Computed values

C₂FeY₂ (C2/m) / DFT (r2SCAN) (remark: doubtful; without LO-TO splitting) / highest phonon wavenumber at q = 0 (without LO–TO splitting): 627 cm^-1
D03 Fe₃Ga, substitutional Zn on the Ga site, 1 out of 8 / PBEsol+DMFT / maximum PM-phase persistent d-shell moment: 2.352 Bohr magnetons / max. d-shell μ_inst: 2.629 Bohr magnetons
Ga₃InP₃Sb (Pm) / hybrid DFT (HSE06) / effective mass of electrons: 0.10 m_0
MoS₄W, neutral S-on-W antisite in a sheet, cell size N_atoms = 24 / DFT (LDA) (remark: doubtful) / calculated largest eigenvalue gap in the neighborhood of the Fermi level: 0.549 eV
Al₂Ba₃O₆ (I4/mmm) / SevenNet-0 (machine-learned potential) / atomic volume: 15.2 Å³/atom
Ba₂Cu₂HfS₅(010) slab (C2/m), 5.8 Å thick film / DFT (r2SCAN) / work function: 3.97 eV
AlLuO₈Ta₂ (P2) / DFT-PBEsol / hole effective mass (harmonic mean over directions): 1.629 m_0 / Voigt–Reuss–Hill shear modulus: 66.59 GPa / E_Hill: 179.2 GPa / Γ-point frequency of the computational cell's topmost phonon branch: 817.9 cm^-1 / Poisson's ratio from the Hill-averaged bulk and shear moduli: 0.346 / longitudinal sound velocity vl (polycrystalline): 5.769 km/s
CuGeTi(001) slab (I4/mmm), 13.0 Å thick film / HSE12 / work function: 3.52 eV
PtSiZr₄(101) slab (P4/mcc), 4.2 Å thick film / PET-MAD-S 1.6 (machine-learned potential) / surface energy per unit area: 1.84 J/m^2
HfS₄V (P3̄m1), neutral vanadium-on-Hf antisite, cell size N_atoms = 36 / rVV10 / density of states within about 0.4 eV of the Fermi energy: 0.528 states/eV per atom / spin polarization near the Fermi level: 83.16 % / total spin moment ms of the cell: 7.179 Bohr magnetons / highest spin magnetic moment among all atomic sites: 1.129 Bohr magnetons
Ti5Ru4Rh (P4/mmm) / DFT-PBEsol / density of states within about 0.2 eV of the Fermi energy: 0.400 states/eV per atom / Voigt–Reuss–Hill shear modulus: 104.4 GPa / E_Hill: 272.1 GPa / elastic stiffness coefficient c11: 402.9 GPa / elastic stiffness coefficient c12: 146.3 GPa / elastic stiffness coefficient c13: 140.0 GPa
Ga₂In₂S₃Te (P3m1), neutral In monovacancy (site 1 of 2), pure-element reservoirs, 32-atom supercell / rVV10 (remark: doubtful) / formation energy E_f: 2.86 eV
Y3Te2Se (I4/mmm), (110) surface, 11.8 Å film / PET-MAD-S 1.6 (machine-learned potential) / surface energy per unit area: 0.32 J/m^2
Lu₂Ge₂O₇ (lutetium pyrogermanate) (C2/m), substitutional N on the O site (site 3 of 3), 1 out of 21 / CAM-B3LYP / calculated largest eigenvalue gap in the neighborhood of the Fermi level: 6.356 eV / calculated E_LUMO − E_HOMO: 6.356 eV / total spin moment ms of the cell: 1 Bohr magnetons / highest spin magnetic moment among all atomic sites: 0.664 Bohr magnetons
AsIn₅PSb₃(010) slab (Imm2), 8.9 Å thick film / DFT (LDA) / electron affinity: 4.26 eV
GaLiPtZr (F4̄3m), neutral Zr monovacancy, cell size N_atoms = 32 / hybrid DFT (HSE06) / calculated largest eigenvalue gap in the neighborhood of the Fermi level: 1.099 eV / calculated E_LUMO − E_HOMO: 0.000 eV